According to transition-state theory on r2SCAN+rVV10, the reaction N-H* + Ru(EtCp)2 → N-Ru(EtCp)* + EtCpH (Ru(EtCp)2 = bis(ethylcyclopentadienyl)ruthenium) at a full inhibitor layer of CF3COOH (bound by CF3COOH + NH2* → C2O2F3* + NH3; 3.4 per nm²) on amorphous Si3N4 film surface with NH2 and NH site densities of 4.3 and 4.3 nm⁻², respectively (1.16 nm² periodic slab, gas held at 10 Pa) (remark: not checked against measurements; its edge-sharing tetrahedra may be unusually reactive; one patch of a glass that a learned potential made; the slab has a lower form; with estimated vibrations) has an Arrhenius activation energy for reaction from the adsorbed state (250 °C) of 3.90 eV, a log10 of the prefactor of the reaction from the adsorbed state in s⁻¹ at 250 °C of 12.9, a log10 of the rate constant from the adsorbed state in s⁻¹ at 250 °C of -24.6, a common logarithm of the rate coefficient for the reverse process (per second) at 250 °C of 3.5 and a log10 of the reactive sticking probability at 250 °C of -36.4.
According to transition-state theory on r2SCAN+rVV10, the reaction MoOF4 → MoOF3* + F* at a full inhibitor layer of aniline (bound by aniline → C6H6N* + ½ H2; 4.5 per nm²) on bare TiN(100) (1.78 nm² cell, gas at 10 Pa) (remark: not checked against measurements; from a constrained structure, not a true saddle; the adsorbed precursor is ionized, so this holds only at about one per cell; the inhibitors move aside, over an unknown barrier; the top may be a constrained point on the way into the layer; with estimated vibrations) has an Arrhenius activation energy for reaction from the adsorbed state (400 °C) of 1.29 eV, a log10 of the prefactor of the reaction from the adsorbed state in s⁻¹ at 400 °C of 12.2 and a log10 of the rate constant from the adsorbed state in s⁻¹ at 400 °C of 2.5.
At the transition-state theory on rev-vdW-DF2//r2SCAN+rVV10 level, the reaction [C5H7O2]* + HfCp2Cl2 → Cl* + [C5H7O2]Hf(C5H5)2Cl* (HfCp2Cl2 = dichlorobis(cyclopentadienyl)hafnium) at a full inhibitor layer of acetylacetone (enol) (bound by Hacac → C5H7O2* + ½ H2; 2.5 per nm²) on bare Ru(0001) slab (1.57 nm² periodic slab, gas held at 10 Pa) (remark: not checked against measurements; an unconfirmed saddle; with estimated vibrations) shows an Arrhenius activation energy for reaction from the adsorbed state (250 °C) of 0.92 eV, a log10 of the rate constant from the adsorbed state in s⁻¹ at 250 °C of 2.7, a common logarithm of the rate coefficient for the reverse process (per second) at 250 °C of -0.1 and a lg(rf / s⁻¹) per site, reverse reaction excluded, T = 250 °C of -3.9.
At the transition-state theory on optB88-vdW//r2SCAN+rVV10 level, the reaction O-H* + BuCHCH2 → O-(BuCHCH2·H)* (BuCHCH2 = 1-hexene) on amorphous SiO2 with 4.1 OH/nm² (1.45 nm² periodic slab, gas held at 10 Pa) (remark: r2SCAN+rVV10 missed its lab check on sticking probabilities; a higher saddle may lie on the way; an unconfirmed saddle; an upper limit; from a constrained structure, not a true saddle; one patch of a glass that a learned potential made; the slab has a lower form) shows an Arrhenius activation energy for reaction from the adsorbed state (250 °C) of 1.40 eV, a log10 of the rate constant from the adsorbed state in s⁻¹ at 250 °C of -0.9, a common logarithm of the rate coefficient for the reverse process (per second) at 250 °C of -2.6 and a lg(rf / s⁻¹) per site, reverse reaction excluded, T = 250 °C of -5.5.